Calculations on Co3Ni2Ga3 in Pm with r2SCAN yield an energy of formation of -0.2 eV per atom.
Calculations on ZrIr in No. 62 with r2SCAN yield an energy of formation of -1.0 eV per atom.
Calculations on Sr2Pt3Cu in No. 166 with r2SCAN yield an energy of formation of -0.8 eV per atom.
Calculations on Ce3Si6N11 in No. 100 with r2SCAN yield an energy of formation of -1.5 eV per atom.
Calculations on PaHCl2 in No. 194 with r²SCAN+rVV10 yield an energy of formation of -1.6 eV per atom.
Calculations on TiIn in No. 51 with r2SCAN yield an energy of formation of -0.2 eV per atom.
With r2SCAN, we obtain for Ti2Rh5Si in No. 55 an energy of formation of -0.9 eV per atom.
With r2SCAN, we obtain for TbFe6Sn6 in Cmcm an energy of formation of -0.1 eV per atom.
With r2SCAN, we obtain for Tl2Re3S6 in No. 15 an energy of formation of -0.6 eV per atom.
Calculations on FeV4S8 in No. 194 with r2SCAN yield an energy of formation of -1.0 eV per atom.
With r2SCAN, we obtain for Pt2Cu9Au in No. 123 an energy of formation of -0.1 eV per atom.
Calculations on K2LaNb6Cl18 in No. 148 with r2SCAN yield an energy of formation of -1.8 eV per atom.
Calculations on TlPu2Br6 in No. 162 with r²SCAN+rVV10 yield an energy of formation of -1.7 eV per atom.
Calculations on Fr2HgSe2 in No. 55 with r²SCAN+rVV10 yield an energy of formation of -1.0 eV per atom.
With r2SCAN, we obtain for YTiZn4 in F-43m an energy of formation of -0.3 eV per atom.
Calculations on YScGe2 in No. 26 with r2SCAN yield an energy of formation of -0.9 eV per atom.